DFT results

r2SCAN+rVV10//rev-vdW-DF2 run on the reaction HfNF* → HfF* + N* on Hf/N-terminated HfN(100) (remark: the same calculation in rev-vdW-DF2 missed its lab check; the saddle has no imaginary mode on a rigid slab; the program warned about an electronic state) finished: activation barrier from the adsorbed reactant = 3.37 eV
DD-r2SCAN run on c-indium(III) oxide, gallium replacing indium (Ga_In), on the In site with 6 O neighbours at a mean 2.18 Å, net spin 1 μB at charge +1 and 0 μB at charge 0 (remark: such values missed their lab check) finished: effective phonon energy (charge +1, along the +1/0 configuration coordinate) = 27 meV, relaxation energy (charge 0, from the geometry of charge +1) = 1.36 eV, Huang Rhys factor (charge 0, from the geometry of charge +1) = 37, effective phonon energy (charge 0, along the +1/0 configuration coordinate) = 33 meV, emission width at 0 K (electron capture at charge +1) = 0.53 eV
r2SCAN+rVV10 run on yttrium-doped wurtzite Al0.67Sc0.33N (16.7% of cation sites), (0001) film at +3% biaxial strain, one quasi-random Al24Sc16Y8N48 cell finished: volume per cation site = 25.38 Å³, c/a ratio = 1.360, mean internal parameter u = 0.4342, mean in-plane stress (positive if tensile) = 5.6 GPa
ωB97M(2)//PBE0-D3(BJ) run on the gas-phase reaction Hf(NMe2)4(PH3) → Hf(NMe2)4 + PH3 (remark: not checked against measurements) finished: bond dissociation enthalpy at 298 K = 17.2 kJ/mol
r2SCAN + a Boltzmann size-effect model run on beta′-AgZn (Pm-3m), (111) top surface, current in that plane and perpendicular to [10-1], single crystal with fully diffuse surfaces (remark: not checked against measurements; its bulk resistivity comes from a calculation that missed its lab check) finished: thin-film resistivity at 295 K (5 nm thick) = 14.6 μΩ cm, thin-film resistivity at 295 K (10 nm thick) = 10.0 μΩ cm, thin-film resistivity at 295 K (20 nm thick) = 7.57 μΩ cm
rev-vdW-DF2 with HSE06 band edges run on tetragonal BTO, chlorine replacing oxygen (Cl_O), on the 1b site with 2 Ti neighbours at a mean 2.05 Å, with the pure elements as reservoirs (remark: the perfect host is probably unstable at 0 K; not checked against measurements) finished: formation energy with Fermi level in mid gap = 1.92 eV, most stable charge with Fermi level in mid gap = 1 e
PBE0-D3(BJ)//ωB97X-D3(BJ) run on electron-induced dipolar dissociation of gaseous CH3CF3 into F⁻ and CH3CF2⁺, parent molecule: 1,1,1-trifluoroethane (remark: not checked against measurements) finished: thermochemical threshold energy at 0 K = 9.82 eV
r2SCAN with spin–orbit coupling run on CuAuSn (I4/mmm) (remark: not checked against measurements) finished: Fermi surface area summed over both spins = 27.6 Å⁻², mean Fermi velocity = 11.5 ×10⁵ m/s, density of states at the Fermi level = 0.293 states/(eV atom)
ωB97M-V//ωB97X-D3(BJ) run on gaseous LaI2(OH), name: hydroxodiiodolanthanum (remark: not checked against measurements; probably a little low, as the bonds to iodine come out too short) finished: vertical electron affinity = 1.05 eV, anion vertical detachment energy = 1.23 eV
transition-state theory on RPBE//r2SCAN+rVV10 run on H-passivated Si(110), reaction AsH3(g) + H* → AsH2* + H2(g) (exchange with a surface group; the two bonds swap partners) at a surface Si atom, 1.25 nm² cell (remark: not checked against measurements) finished: log10 of the rate of crossing the barrier in s⁻¹ (from the gas at 1 Torr, per free site, 400 °C) = -13.7, log10 of the rate of crossing the barrier in s⁻¹ (from the gas at 1 Torr, per free site, 600 °C) = -9.8, log10 of the rate of crossing the barrier in s⁻¹ (from the gas at 1 Torr, per free site, 800 °C) = -7.3, log10 of the rate of crossing the barrier in s⁻¹ (from the gas at 1 Torr, per free site, 1000 °C) = -5.5
PBE0-D3(BJ) on r2SCAN+rVV10 geometries run on a-SiN:H with 20 at.% H (Si44N62H26 model), reaction Si-H + H2S → Si-SH + H2 of one molecule with one Si-H bond, at one 1.48 Å bond picked for a low transition state, with the attacked Si bonded to 1 H and 3 N, and the leaving H to 1 Si (remark: barely checked against measurements; the glass is a bond-switching model; other bonds change too; probably about 0.2 eV too low, to judge by coupled cluster on molecules) finished: transition-state energy (relative to the free gas and the empty glass) = 0.95 eV, activation barrier (from the molecule's lowest state beside the bond) = 1.82 eV
ωB97M-V//ωB97X-D3(BJ) run on the gas-phase dissociation HfCl3⁺ → HfCl2⁺ + Cl (remark: not checked against measurements) finished: dissociation energy at 0 K = 4.93 eV